Calculated properties

Task: estimate the r2SCAN molecular dynamics result for a recoiling N atom in BN (F-43m) (bonded to 4 B, 184-atom cell at 0 K, kicked along [1 0.08 0.09], 55° from pointing at a bonded neighbour, on a line that passes 0.5 Å from the N atom 3.6 Å ahead) (remark: not checked against measurements; from the kinematics of one head-on collision with a free atom).
Answer: threshold Xe ion energy for any lasting displacement damage 81.5 eV and electron beam energy threshold for any lasting displacement damage 157 keV

Q: What does r2SCAN molecular dynamics give for a recoiling F atom in AlF3 (α-AlF3 structure, bonded to 2 Al, 176-atom cell at 0 K, kicked about 3° off the line of one of its bonds, away from that neighbour, 29° from pointing at a bonded neighbour, 57° from the c axis, on a line that passes 0.8 Å from the F atom 5.0 Å ahead) (remark: not checked against measurements; from the kinematics of one head-on collision with a free atom)?
A: The threshold Xe ion energy for any lasting displacement damage is 84.7 eV and the electron beam energy threshold for any lasting displacement damage is 258 keV.

Q: What does r2SCAN molecular dynamics give for a PKA on the O sublattice of InGaZnO4 (layered Ga/Zn-ordered phase, b < a < c, coordinated to 1 Ga + 3 In, 182 atoms, T = 0 K, direction about 3° from [100] at 62° to the closest bond, passing 0.9 Å from the In atom 3.9 Å along the path) (remark: this method missed its lab check in oxides; may be off, as a trajectory didn't conserve energy well; may depend on the k-points and the cell's size; from the kinematics of one head-on collision with a free atom)?
A: The threshold Xe ion energy for any lasting displacement damage is 35.4 eV and the electron beam energy threshold for any lasting displacement damage is 91.7 keV.

Q: What does r2SCAN molecular dynamics give for a PKA on the S sublattice of MoS2 (2H, bonded to 3 Mo, 150 atoms at 0 K, r2SCAN+rVV10 lattice, kick [0.7 0.3 -1 0.48], 31° off bond, 0.8 Å impact parameter with the S atom 4.4 Å ahead) (remark: not checked against measurements; from the kinematics of one head-on collision with a free atom)?
A: The threshold Xe ion energy for any lasting displacement damage is 77.8 eV and the electron beam energy threshold for any lasting displacement damage is 486 keV.